{"formula": "trigonal RbMgSbBr₆", "sg": "P312", "case": "(11-20)-oriented surface, thickness t = 14.1 Å", "xc": "hybrid DFT (HSE06)", "calculated direct gap Eg,dir [eV]": 3.734}
{"formula": "Ba2ZnAsSb", "sg": "P21/m", "case": "(010) surface, 11.5 Å film", "xc": "vdW-DF3-opt2", "calculated direct gap Eg,dir [eV]": 0.683}
{"formula": "InTaO4", "sg": "C2/m", "case": "(001) surface, 6.6 Å film", "xc": "hybrid DFT (HSE06)", "calculated direct gap Eg,dir [eV]": 4.016}
{"formula": "tetragonal Si₇C", "sg": "I-42m", "case": "(1 0 0)-oriented surface, thickness t = 10.3 Å", "xc": "TASK", "calculated direct gap Eg,dir [eV]": 0.400}